Formula; Symmetry; System; Theory; Remark; Result
ordered CsSnCl1.5Br1.5; Pmm2, #25; -2.4% biaxial strain in the (001) plane; DFT-PBEsol; -; "ΔE vs. the undeformed cell 5.359 meV per atom; mean in-plane stress (negative in compression) -0.996 GPa"
YSc3AlN5; Cm, #8; +1% biaxial strain in the (010) plane; SCAN; -; "ΔE vs. the undeformed cell 2.482 meV per atom; mean in-plane stress (negative in compression) 3.409 GPa"
InAlP2; P3m1; -1% biaxial strain in the (11-20) plane; PET-MAD-S 1.6 (machine-learned potential); -; "ΔE vs. the undeformed cell 1.952 meV per atom; mean in-plane stress (negative in compression) -1.394 GPa"
Al6AsP2Sb3; Cm; +1.6% uniaxial strain along [001], other dimensions held; PBE+D3(BJ); doubtful: it includes the strain energy of another functional's geometry; ΔE vs. the undeformed cell 7.344 meV per atom
potassium yttrium tetrafluoride; R-3m, #166; +1.5% shear strain between [0001] and [1-100]; DFT (LDA); -; "ΔE vs. the undeformed cell 0.289 meV per atom; stress in shear 0.489 GPa"
wurtzite aluminium arsenide; -; +3.6% biaxial strain in the (10-10) plane, other dimensions held; DFT-PBEsol; -; "ΔE vs. the undeformed cell 30.55 meV per atom; mean in-plane stress (negative in compression) 5.444 GPa"
Ru2Co2NiSi10; R3m, #160; -1.5% uniaxial strain along [0001]; SevenNet-0 (machine-learned potential); -; "ΔE vs. the undeformed cell 0.768 meV per atom; stress along the uniaxial loading direction (positive for tension) -1.139 GPa"
SbVTe4; -; 2D slab, +3% uniaxial strain in its plane, at right angles to a shortest lattice vector, other dimensions held; DFT-PBE; doubtful; ΔE vs. the undeformed cell 6.505 meV per atom
ordered Zr0.5Ti0.5SSe; P3m1, #156; -3% biaxial strain in the (0001) plane; optB88-vdW; -; "ΔE vs. the undeformed cell 16.77 meV per atom; mean in-plane stress (negative in compression) -3.967 GPa"
BC2N; P2221, #17; +1% uniaxial strain along [001]; DFT-PBEsol; -; "ΔE vs. the undeformed cell 1.435 meV per atom; stress along the uniaxial loading direction (positive for tension) 8.316 GPa"
GaAlAsBi; I212121, #24; +2% biaxial strain in the (001) plane; MACE-MPA-0 (machine-learned potential); -; "ΔE vs. the undeformed cell 4.301 meV per atom; mean in-plane stress (negative in compression) 1.187 GPa"
Ba2NbSnO6; P4/mmm; -0.75% biaxial strain in the (001) plane; PET-MAD-S 1.6 (machine-learned potential); -; "ΔE vs. the undeformed cell 1.595 meV per atom; mean in-plane stress (negative in compression) -2.471 GPa"